1. Pm-3m CsBr(110) on Fddd SrN6(011): r²SCAN+rVV10 with HSE06 band edges VBO (CsBr − SrN₆) -0.228 eV, CBO (CsBr − SrN₆) 0.424 eV
2. Na₂S(111)/KHoS₂(0001) junction: r²SCAN+rVV10 with HSE06 band edges (remark: 4f levels left out) VBO (Na₂S − KHoS₂) 0.0709 eV, CBO (Na₂S − KHoS₂) 0.477 eV
3. Pnma MoO3(100) on P-3m1 CaMg2As2(0001): r²SCAN+rVV10 with HSE06 band edges VBO (MoO₃ − CaMg₂As₂) -2.57 eV, CBO (MoO₃ − CaMg₂As₂) -1.21 eV
4. Ia-3 Y2O3(110) on I-43d Bi4Si3O12(110): r²SCAN+rVV10 with HSE06 band edges VBO (Y₂O₃ − Bi₄Si₃O₁₂) 0.126 eV, CBO (Y₂O₃ − Bi₄Si₃O₁₂) 0.969 eV
5. Pnma SrHfO3(010) on Pm-3m UO3(100): r²SCAN+rVV10 with HSE06 band edges VBO (SrHfO₃ − UO₃) -1.51 eV, CBO (SrHfO₃ − UO₃) 1.90 eV
6. KSmS₂(101̄4)/Cu₂HgSiTe₄(110) junction: r²SCAN+rVV10 with HSE06 band edges (remark: 4f levels left out) VBO (KSmS₂ − Cu₂HgSiTe₄) -1.21 eV, CBO (KSmS₂ − Cu₂HgSiTe₄) 1.19 eV
7. rhombohedral Al₂O₃(0001)/WSe₂(0001) junction: r²SCAN+rVV10 with HSE06 band edges VBO (Al₂O₃ − WSe₂) -2.68 eV, CBO (Al₂O₃ − WSe₂) 4.11 eV
8. AgBr(100)/cubic CdS(100) junction: r²SCAN+rVV10 with HSE06 band edges VBO (AgBr − CdS) 0.127 eV, CBO (AgBr − CdS) -0.0386 eV
9. BaSnO₃(110)/ScNbO₄(110) junction: r²SCAN+rVV10 with HSE06 band edges VBO (BaSnO₃ − ScNbO₄) 0.206 eV, CBO (BaSnO₃ − ScNbO₄) -2.35 eV
10. Fm-3m NaF(100) on F-43m TmNiSb(100): r²SCAN+rVV10 with HSE06 band edges (remark: 4f levels left out) VBO (NaF − TmNiSb) -6.92 eV, CBO (NaF − TmNiSb) 1.53 eV
11. InN(112̄0)/BaZnO₂(011̄2) junction: r²SCAN+rVV10 with HSE06 band edges VBO (InN − BaZnO₂) 0.450 eV, CBO (InN − BaZnO₂) -2.85 eV
12. InSb(110)/RbO(011) junction: r²SCAN+rVV10 with HSE06 band edges VBO (InSb − RbO) 0.152 eV, CBO (InSb − RbO) -3.26 eV
13. Li₃P(0001)/Ba₂TiO₄(001) junction, coincidence cell 2: r²SCAN+rVV10 with HSE06 band edges VBO (Li₃P − Ba₂TiO₄) 3.35 eV, CBO (Li₃P − Ba₂TiO₄) -1.13 eV
14. ZnO(101̄0)/FeP₂(010) junction: r²SCAN+rVV10 with HSE06 band edges VBO (ZnO − FeP₂) -1.34 eV, CBO (ZnO − FeP₂) -0.431 eV
15. P212121 GeF2(100) on R3m KBrO3(11-20): r²SCAN+rVV10 with HSE06 band edges VBO (GeF₂ − KBrO₃) 0.610 eV, CBO (GeF₂ − KBrO₃) 0.968 eV
16. LiF(100)/tetragonal GeO₂(110) junction, coincidence cell 3: r²SCAN+rVV10 with HSE06 band edges VBO (LiF − GeO₂) 0.0563 eV, CBO (LiF − GeO₂) 8.16 eV